Calculated properties

[DFT (PBEsol)] SnCo7FeTa3 (R3m): volume per atom = 12.4 Å^3/atom